Computed values

[binary-encounter-Bethe (BEB) theory on G0W0 levels//ωB97X-D3(BJ)] gaseous HfEt(NMe2)3, name: tris(dimethylamido)(ethyl)hafnium (remark: not checked against measurements): total electron-impact ionization cross section at 70 eV = 38.2 Å², total electron-impact ionization cross section at 100 eV = 36.9 Å², total electron-impact ionization cross section at 200 eV = 29.0 Å², total electron-impact ionization cross section at 500 eV = 16.9 Å², total electron-impact ionization cross section at 1000 eV = 10.2 Å²
[r²SCAN+rVV10] supported Mg_6 cluster on bare β-phase Si3N4(0001), most stable structure located, not reacted with the substrate (remark: this method missed its lab check; an atom lies within the surface; the intact adatom is only metastable; the surface is metastable, as it has a lower form; the flat form isn't level): single-atom removal energy, referenced to an isolated adatom on the surface = -0.85 eV
[rev-vdW-DF2] SiH3Cl adsorbed on Si-terminated NbSi2(10-12) precovered with 6.5 Br per nm², surface cell area 1.53 nm² (remark: a rough estimate, and no saddle; the path's top lies elsewhere): energy for the molecule to squeeze through the adlayer, with the gas-phase molecule as zero = 0.56 eV
[DD-r²SCAN] m-hafnium oxide, Si incorporated on the Hf sublattice adjacent to an O vacancy, O site surrounded by 3 Hf atoms averaging 2.08 Å away, m_tot(q = +1) = 1 μB, m_tot(q = 0) = 0 μB, q = +1 not in its ground-state configuration (remark: one charge is never the lowest (negative U)): mass-weighted lattice relaxation ΔQ between the +1 and 0 charge states = 3.34 amu^½ Å, maximum displacement of any atom between the q = +1 and q = 0 geometries = 0.34 Å
[r2SCAN] non-polar orthorhombic (Pbcn) HfO2 with Mg on 3.12% of the cation sites and Nb on 6.25% of the cation sites, stress-free, one quasi-random Hf29Nb2MgO64 cell (remark: not checked against measurements): calculated VBM–CBM gap (counting any defect levels) = 3.98 eV
[HSE06] hexagonal boron nitride, N vacancy, overall spin moment 1 μB when the defect charge is 0, 0 μB when it is -1 (remark: such barriers missed their lab check, and real ones can be far lower): classical thermal barrier for electron capture from the 1D configuration-coordinate model, starting charge state 0 = 0.31 eV, electron capture barrier from Marcus theory (initial charge state 0) = 0.12 eV
[PBE0-D3(BJ) on r²SCAN+rVV10 geometries] hydrogenated amorphous silicon, with 10% H (modelled as H12Si108), reaction Si-Si + HCl → Si-Cl + H-Si of one molecule with one Si-Si bond, at one 2.41 Å bond picked as typical, with the attacked Si bonded to 4 Si, and the leaving Si to 4 Si at angles of 90°, 107° and 118° to the bond (remark: not checked against measurements; a learned potential made the glass; some cells of the glass have a lower form): insertion energy of the intact molecule from the gas phase to a site beside the bond in the empty glass = 0.18 eV
[rev-vdW-DF2] Langmuir–Hinshelwood step cyclo[CCH(O)CH2CH2CCHCH2CH2](a) + O(a) → cyclo[CCCH2CH2CCH(O)CH2CH2](a) + OH(a) over Ir(100) (remark: this method missed its lab check): Ea relative to separately adsorbed reactants = 1.08 eV
[r2SCAN] amorphous In-Zn-O with In:Zn = 1:3, O atom (bonded to 2 In and 2 Zn; 2.92 Å from the defect) at an O vacancy holding one H (charge +1; as H on metal; the missing O was bonded to 4 Zn; nearest metals Zn at 1.9 Å, Zn at 2.0 Å, Zn at 2.0 Å, Zn at 3.0 Å and Zn at 3.5 Å) (remark: such values missed their lab check; a learned potential made the glass; the sign means little, as η is near 1): oxygen-17 quadrupolar coupling C_Q = 2.27 MHz, electric field gradient asymmetry parameter = 0.94
[r²SCAN+rVV10//rev-vdW-DF2] reaction AlH3(N(CH3)3)* → AlH2(N(CH3)3)* + H* on Al-terminated Al3Ti(110) precovered with 3.6 CH3CH(CH3)O per nm², surface cell area 1.4 nm² (remark: the same calculation in rev-vdW-DF2 missed its lab check on clean surfaces' barriers; the layer rearranges into a higher form than its reference, and a lower one may exist): intrinsic activation energy of the surface step, from the adsorbed reactant = 0.09 eV, transition-state energy relative to the gas-phase reactant = -0.93 eV, transition-state destabilisation relative to the clean surface, both energies referenced to the gas (positive = less stable) = 0.69 eV
[r²SCAN ΔSCF on r²SCAN+rVV10 geometries] hydroxylated wurtzite ZnO(0001), with 5.6 bridging OH per nm², C atom (bonded to O and Mo; one of 5 alike) of intact adsorbed Mo(CO)6, coverage 0.92 per nm² (remark: not checked against measurements; the slab has an unscreened polarization field; a bond of the surface opens): C 1s binding energy shift referenced to the C bonded to O and Mo in gas-phase hexacarbonylmolybdenum = -3.65 eV, initial-state part of the C 1s shift (relative to C bonded to O and Mo in gaseous hexacarbonylmolybdenum) = -2.34 eV, final-state (screening) part of the C 1s shift (relative to C bonded to O and Mo in gaseous hexacarbonylmolybdenum) = -1.31 eV
[harmonic transition-state theory on r²SCAN+rVV10//rev-vdW-DF2] the reaction CH3CH2OH* → CH3CHOH* + H* on Rh(111) precovered with 1.9 (MeCp) per nm², 1.57 nm² cell (remark: the same calculation in rev-vdW-DF2 missed its lab check on clean surfaces' barriers; any barrier to entering the layer is left out; the slab's lower magnetic state isn't used): log10(sr) at 300 °C, with sr the reactive sticking coefficient without blocking by the layer = -1.4
[B2GP-PLYP-D3(BJ)//ωB97X-D3(BJ)] gas-phase dissociative ionization e⁻ + CrO2Et2 → CrO2Et + C2H5⁺ + 2 e⁻ (remark: not checked against measurements; the double hybrid and the other functionals disagree; spin-contaminated): thermodynamic threshold energy at 0 K = 11.12 eV
[optB86b-vdW on r²SCAN geometries] copper dialuminide (I4/mcm, tetragonal), vanadium diffusion by exchange with a vacancy, substituting for Al, as a complex with a vacant Al site (remark: not checked against measurements; an upper bound; activation energies built on it missed their lab check): migration energy in the (110) plane = 1.17 eV, upper bound on the migration barrier for three-dimensional diffusion = 2.15 eV, E_saddle,max (solute hops) − E_min (solute–vacancy pair) = 1.15 eV
[PBE0-D3(BJ)/SMD//B3LYP-D4 with no outer waters] the aqueous conversion of [Ce(C5H8NO2)(H2O)7]²⁺ (tricapped trigonal prismatic, doublet, ligand bound by 1 amine N and 1 carboxyl O) to [Ce(C5H8NO2)(H2O)7]²⁺ (square antiprismatic, doublet, ligand bound by 1 carboxyl O), ligand, in any protonation state: L-prolinate (remark: not checked against measurements): standard-state Gibbs free energy change (25 °C) = 0.7 kJ/mol
[HSE06 on r²SCAN geometries] amorphous In-Ga-O with In:Ga = 2:1, In atom (bonded to 6 O; 3.45 Å from the defect) at an O vacancy holding one H (charge +1; as H on metal; the missing O was bonded to 2 In and 1 Ga; nearest metals Ga at 1.9 Å, In at 2.1 Å, In at 2.7 Å, In at 3.3 Å and In at 3.5 Å) (remark: such values missed their lab check, which had only other elements; a learned potential made the glass): ¹¹⁵In quadrupolar coupling constant C_Q = -232 MHz